First-principles data

crystal; symmetry; case; method; result
Ba1 La1 Te2; R-3m, rhombohedral; +1% biaxial strain in the (0001) plane; r²SCAN+D3(BJ); "density of states within about 0.2 eV of the Fermi energy 0.511 states/eV per atom; ⟨vF⟩ 5.225 10⁵ m/s; E_strain 1.320 meV/atom; avg. in-plane stress (+ = tension) 0.562 GPa"
Ta2 W5; R-3m, rhombohedral; -; LDA; density of states within about 0.2 eV of the Fermi energy 0.367 states/eV per atom
ordered Hf0.2Zr0.8; Immm, orthorhombic; +1% biaxial strain in the (010) plane; r2SCAN; "density of states within about 0.2 eV of the Fermi energy 0.822 states/eV per atom; E_strain 2.931 meV/atom; avg. in-plane stress (+ = tension) 2.014 GPa"
Ni1 Si1 V2; P4/mmm, tetragonal; -; rev-vdW-DF2; "density of states within about 0.2 eV of the Fermi energy 0.893 states/eV per atom; ⟨vF⟩ 2.858 10⁵ m/s"
C1 N3 Zr4; Cmmm, orthorhombic; -; HSE06; density of states within about 0.2 eV of the Fermi energy 0.237 states/eV per atom
ordered ScNiGe0.5Si0.5; P-6m2, hexagonal; on the lattice of Nd2Ni2GeSi; HSE06; density of states within about 0.2 eV of the Fermi energy 0.775 states/eV per atom
Cr2 Mo1 Nb2 Ta1; Cmmm, orthorhombic; +1.2% biaxial strain in the (010) plane; HSE06; "density of states within about 0.2 eV of the Fermi energy 0.636 states/eV per atom; E_strain 5.899 meV/atom; avg. in-plane stress (+ = tension) 4.560 GPa"
Ga1 Pd2 Zr1; Fm-3m, cubic; -; PBEsol; "density of states within about 0.2 eV of the Fermi energy 0.669 states/eV per atom; ⟨vF⟩ 3.855 10⁵ m/s"
bcc Cu; -; -; TM; "density of states within about 0.2 eV of the Fermi energy 0.310 states/eV per atom; ⟨vF⟩ 10.73 10⁵ m/s"
ordered Mo0.5W1.5Ta; P4/mmm, tetragonal; -; HSE06; density of states within about 0.2 eV of the Fermi energy 0.384 states/eV per atom
Ge1 Nb1 Ru2; Fm-3m, cubic; on the lattice of HfRu2Ge; HSE06; "density of states within about 0.2 eV of the Fermi energy 1.184 states/eV per atom; ⟨vF⟩ 2.182 10⁵ m/s"
ZrNiAl-type LaPdSn; -; +4.5% uniaxial strain along [11-20]; WC; density of states within about 0.2 eV of the Fermi energy 0.301 states/eV per atom
Ba2Zn3; R-3m; on the lattice of Ba2Au3; HSE06; density of states within about 0.2 eV of the Fermi energy 0.944 states/eV per atom
Rh5 Ti1; Cmmm, orthorhombic; -; HISS; "density of states within about 0.2 eV of the Fermi energy 0.572 states/eV per atom; shear modulus (VRH average) 153.1 GPa; Hill-averaged Young's modulus 388.2 GPa; polycrystalline Poisson's ratio ν (Hill average) 0.268; isotropic aggregate VP 6.491 km s⁻¹; vt (polycrystal) 3.655 km s⁻¹"
Cu1 In1 Sr1; C2/m, monoclinic; -; r2SCAN; "density of states within about 0.2 eV of the Fermi energy 0.500 states/eV per atom; direction-averaged Drude plasma frequency 3.863 eV; orientationally averaged ρλ figure of merit 19.80 10⁻¹⁶ Ω m²"
Al1 Au3; P-6m2, hexagonal; -; HISS; "density of states within about 0.2 eV of the Fermi energy 0.178 states/eV per atom; ⟨vF⟩ 11.06 10⁵ m/s"